DFT results

LAK on r2SCAN geometries gives an O atom (bonded to 2 Ga and 1 Zn at 1.80 to 2.03 Å) in amorphous InGaZnO4 of low density (4.75 g/cm³) (defect-free, quenched sample 6) (remark: such values missed their lab check; a learned potential made the glass; the sign means little, as η is near 1) a ¹⁷O NMR quadrupolar coupling parameter C_Q of 3.64 MHz.